Calculated properties

Crystal; System; Theory; Remark; Result
interstitial C at the coincidence interface of Al3Sc(111) with Ti(0001); one solute atom per 0.87 nm², matched at 1:4 surface cells, rotated by 0°, Ti strained by -1.6% and -1.6%; r²SCAN; "not checked against measurements; an idealized interface, with no sites tried inside the Ti; a lower, rearranged form isn't counted; the conductor would break within itself first"; free-surface segregation energy from an interstitial site in bulk Al3Sc (negative if bound) (solute on the Ti fracture surface) -1.30 eV
interstitial O at the coincidence interface of Al3Sc(111) with Si-terminated 3C-SiC(111); one solute atom per 1.16 nm², matched at 4:13 surface cells, rotated by 13.9°, SiC strained by 4.1% and 4.1%; r²SCAN; "not checked against measurements; an idealized interface, with no sites tried inside the SiC; the conductor would break within itself first; includes a transfer of charge that parted faces wouldn't have"; ΔEFS of an interstitial solute, bulk Al₃Sc site to SiC fracture surface (negative if bound) -0.48 eV
Al₃Sc(111) / TaN(0001) (WC type, Ta-terminated) coincidence interface containing interstitial B; one solute atom per 0.87 nm², matched at 1:4 surface cells, rotated by 0°, TaN strained by -1.6% and -1.6%; r²SCAN; "not checked against measurements; an idealized interface, with no sites tried inside the TaN; the host has moments that may be an artifact; the conductor would break within itself first"; EFS^seg, bulk Al₃Sc interstitial site to Al₃Sc fracture surface (negative if bound) -1.04 eV